DFT results

CoTaSe₄ [Pmn2₁] by HSE → computed smallest valence-to-conduction band separation at the same k-point 0.11 eV, computed Eg (with SOC) 0.00 eV
BaSn4(PO4)6 [R-3] by r²SCAN → zz component of the Ba electric-field-gradient tensor in its principal axis system -21.9 ×10²¹ V/m², EFG asymmetry (Ba) 0.00, Ba NQCC (absolute value) 125 MHz, highest nuclear quadrupole resonance frequency of barium 62.6 MHz, zz component of the P electric-field-gradient tensor in its principal axis system -1.33 ×10²¹ V/m², EFG asymmetry (P) 0.38